First-principles data

[HSE06+SOC] Cu2O3 in Fdd2: intrinsic Seebeck coefficient at 900 K = -675 μV K⁻¹
[r2SCAN+SOC] HfP2 in Pnma (remark: The undoped crystal's own electrons and holes change the coefficient by 10 μV/K or more up to 10²¹ per cm³ at 300 K, up to 10²¹ at 600 K and up to 10²¹ at 900 K, and the second set's often at heavier doping and lower temperature too. Those values, of which some even have their sign reversed, hang on the overlap, and on giving electrons and holes the same relaxation time. r2SCAN can close a real gap. HSE06 gives these bands no gap): intrinsic Seebeck coefficient at 300 K = 1 μV K⁻¹
[HSE06+SOC] PtGeS3 in C2/m: intrinsic Seebeck coefficient at 900 K = -670 μV K⁻¹
[r2SCAN+SOC] MnAgO4 in P2_1/c (remark: The undoped crystal's own electrons and holes change the coefficient by 10 μV/K or more up to 10¹⁸ per cm³ at 600 K and up to 10²⁰ at 900 K, and the second set's often at heavier doping and lower temperature too. Those values hang on the gap, and on giving electrons and holes the same relaxation time. r2SCAN usually makes a gap too narrow. HSE06 gives these bands a gap of 1.41 eV): intrinsic Seebeck coefficient at 300 K = 290 μV K⁻¹
[HSE06+SOC] ZnAs2 in P2_1/c: thermopower S (undoped, best-conducting direction, 600 K) = -6 μV K⁻¹
[HSE06+SOC] BiAsSe3 in P21/m: Seebeck coefficient α without doping (third most conductive axis, T = 900 K) = -11 μV K⁻¹
[r2SCAN+SOC] stage-1 RbC8 (remark: The undoped crystal's own electrons and holes change the coefficient by 10 μV/K or more up to 10²¹ per cm³ at 300 K, up to 10²¹ at 600 K and up to 10²¹ at 900 K, and the second set's often at heavier doping and lower temperature too. Those values, of which some even have their sign reversed, hang on the overlap, and on giving electrons and holes the same relaxation time. r2SCAN can close a real gap. HSE06 gives these bands no gap): c-axis Seebeck coefficient αc (undoped, T = 300 K) = -2 μV K⁻¹, c-axis Seebeck coefficient αc (undoped, T = 600 K) = -2 μV K⁻¹, c-axis Seebeck coefficient αc (undoped, T = 900 K) = -2 μV K⁻¹
[r2SCAN+SOC] RbNdTe2 in R-3m: intrinsic Seebeck coefficient at 600 K = -43 μV K⁻¹
[r2SCAN+SOC] LaSiP3 in P2_1/c (remark: The undoped crystal's own electrons and holes change the coefficient by 10 μV/K or more up to 10¹⁸ per cm³ at 900 K, and the second set's often at heavier doping and lower temperature too. Those values hang on the gap, and on giving electrons and holes the same relaxation time. r2SCAN usually makes a gap too narrow. HSE06 gives these bands a gap of 1.27 eV): thermopower S (undoped, best-conducting direction, 900 K) = 35 μV K⁻¹
[r2SCAN+SOC] Sn2As2Te5 in P-3m1 (remark: The undoped crystal's own electrons and holes change the coefficient by 10 μV/K or more up to 10¹⁹ per cm³ at 300 K, up to 10²⁰ at 600 K and up to 10²⁰ at 900 K, and the second set's often at heavier doping and lower temperature too. Those values hang on the gap, and on giving electrons and holes the same relaxation time. r2SCAN usually makes a gap too narrow): intrinsic Seebeck coefficient at 900 K = 42 μV K⁻¹
[HSE06+SOC] perovskite CaZrS3 in Pnma: intrinsic Seebeck coefficient at 900 K = -224 μV K⁻¹
[HSE06+SOC] ordered W0.5Mo0.5Se2 in P-6m2: intrinsic Saa(600 K) = 67 μV K⁻¹
[HSE06+SOC] PtCaGe2 in Immm: c-axis Seebeck coefficient αc (undoped, T = 300 K) = -9 μV K⁻¹
[r2SCAN+SOC] AgBaTeF in P4/nmm: intrinsic Saa(900 K) = -166 μV K⁻¹, c-axis Seebeck coefficient αc (undoped, T = 900 K) = -1236 μV K⁻¹
[HSE06+SOC] ordered CaTe0.8S0.2 in Immm: intrinsic Saa(900 K) = 7 μV K⁻¹, b-axis Seebeck coefficient αb (undoped, T = 900 K) = -432 μV K⁻¹, c-axis Seebeck coefficient αc (undoped, T = 900 K) = -528 μV K⁻¹
[HSE06+SOC] Ir4Si5 in P2_1/m: intrinsic Seebeck coefficient at 300 K = -1 μV K⁻¹
[HSE06+SOC] ZrSiTe in P4/nmm: intrinsic Saa(600 K) = -8 μV K⁻¹
[HSE06+SOC] AgV3O8 in P21/m: intrinsic Seebeck coefficient at 900 K = -821 μV K⁻¹
[r2SCAN+SOC] Zn2CuSr2P3 in P6_3/mmc (remark: The undoped crystal's own electrons and holes change the coefficient by 10 μV/K or more up to 10¹⁹ per cm³ at 600 K and up to 10²⁰ at 900 K, and the second set's often at heavier doping and lower temperature too. Those values hang on the gap, and on giving electrons and holes the same relaxation time. r2SCAN usually makes a gap too narrow. HSE06 gives these bands a gap of 0.81 eV): c-axis Seebeck coefficient αc (undoped, T = 300 K) = -694 μV K⁻¹, c-axis Seebeck coefficient αc (undoped, T = 600 K) = -468 μV K⁻¹
[HSE06+SOC] beta-HgS in F-43m: intrinsic Seebeck coefficient at 300 K = -481 μV K⁻¹, intrinsic Seebeck coefficient at 600 K = -217 μV K⁻¹, intrinsic Seebeck coefficient at 900 K = -137 μV K⁻¹
[r2SCAN+SOC] BeZnTe2 in P-4m2: intrinsic Saa(900 K) = -17 μV K⁻¹
[HSE06+SOC] ReP3 in Pnma: c-axis Seebeck coefficient αc (undoped, T = 300 K) = 40 μV K⁻¹, c-axis Seebeck coefficient αc (undoped, T = 600 K) = 36 μV K⁻¹, c-axis Seebeck coefficient αc (undoped, T = 900 K) = 26 μV K⁻¹
[r2SCAN+SOC] Sn2Sb2Te4S in P-3m1 (remark: The undoped crystal's own electrons and holes change the coefficient by 10 μV/K or more up to 10¹⁸ per cm³ at 300 K, up to 10¹⁹ at 600 K and up to 10²⁰ at 900 K, and the second set's often at heavier doping and lower temperature too. Those values hang on the gap, and on giving electrons and holes the same relaxation time. r2SCAN usually makes a gap too narrow. HSE06 gives these bands a gap of 0.11 eV): intrinsic Seebeck coefficient at 300 K = 5 μV K⁻¹
[r2SCAN+SOC] CuHfSiAs in P4/nmm (remark: The undoped crystal's own electrons and holes change the coefficient by 10 μV/K or more up to 10²¹ per cm³ at 300 K, up to 10²¹ at 600 K and up to 10²¹ at 900 K, and the second set's often at heavier doping and lower temperature too. Those values, of which some even have their sign reversed, hang on the overlap, and on giving electrons and holes the same relaxation time. r2SCAN can close a real gap): c-axis Seebeck coefficient αc (undoped, T = 600 K) = -4 μV K⁻¹, c-axis Seebeck coefficient αc (undoped, T = 900 K) = -6 μV K⁻¹